First-principles data

When VN2S6 (space group #146) (ε_biax = +0.75% in the (0001) plane) is calculated with HISS, the electronic density of states near the Fermi level (within about 0.2 eV) is 0.322 states/eV per atom.

When La2Y2Ge2O (space group I4/mmm) is calculated with PBEsol (remark: doubtful: the average over energy may be far from the value at the Fermi level itself, and can even change the other way), the electronic density of states near the Fermi level (within about 0.2 eV) is 0.983 states/eV per atom.

We ran PBEsol on Au4Si (space group I-42m) (-1.5% uniaxial strain along [110]) and found that its electronic density of states near the Fermi level (within about 0.2 eV) is 0.126 states/eV per atom, its E(ε) − E(0) is 0.414 meV per atom and its uniaxial tensile stress (negative in compression) is -0.584 GPa.

We ran r2SCAN+rVV10 on 1T-VTe2 (space group P-3m1) (-4.5% biaxial strain in the (0001) plane) and found that its electronic density of states near the Fermi level (within about 0.2 eV) is 0.580 states/eV per atom, its Fermi velocity averaged over the Fermi surface is 2.376 10⁵ m/s, its spin polarization near EF is 70.07 % and its max. atomic spin moment ms is 1.562 Bohr magnetons.